Simulation summary

compound	symmetry	case	functional	result
CaSrTi2O6	Pmm2	-1.5% biaxial strain in the (001) plane, other dimensions held	GGA-PBE	mean electron effective mass 0.64 m_e
Pt3PdGe2Si2	Pm	biaxially strained by -0.75% in the (010) plane	r2SCAN meta-GGA	volume 15.6 Å³/atom
Zn2FeO6	-	2D sheet	GGA-PBE	net magnetic moment 0.00 μB/atom
GeHf2N4	P21/m	-	PET-MAD-S 1.6 (machine-learned potential)	lowest optical phonon at the zone centre (negative if imaginary) 69.65 cm⁻¹
EuRh6Si4	P-6m2	-	PBE+U	volume 14.9 Å³/atom
In4TeSe2S	-	sheet	r2SCAN meta-GGA	mean electron effective mass 0.24 m_e
K6SiTe	Pmmm	-	PET-MAD-S 1.6 (machine-learned potential)	formation energy -0.28 eV/atom
Zr2Sn2SSe7	-	2D sheet	GGA-PBE	work function 5.77 eV
WSeS	P-6m2	under uniaxial strain of -1.5% in the [11-20] direction	SevenNet-0+D3(BJ) (machine-learned potential)	energy relative to the unstrained cell 1.462 meV/atom; uniaxial stress, positive in tension -1.662 GPa
Hf2CN	C2	biaxially strained by +2.25% in the (001) plane	GGA-PBE	longest distance from C to its first shell of neighbours 2.332 Å; strain normal to the (001) plane -1.248 %
Mg6Se5Te	P3m1	-	GGA-PBE	bulk modulus 42 GPa
Nb2TiVSe8	C2/m	-	GGA-PBEsol	formation energy -0.76 eV/atom